Computed values

- interstitial O in loosely packed, low-density amorphous InGaZnO$_4$ (5.24 g/cm³), where the defect of charge 0 is a peroxide species, first O coordinated to Ga at 1.86 Å and In at 2.18 Å, second to Zn at 2.02 Å and In at 2.18 Å: HSE06 (relaxed in HSE06) (remark: a learned potential made the glass; not checked against measurements, and a related check on crystals missed; one site in one model) effective correlation energy U -0.78 eV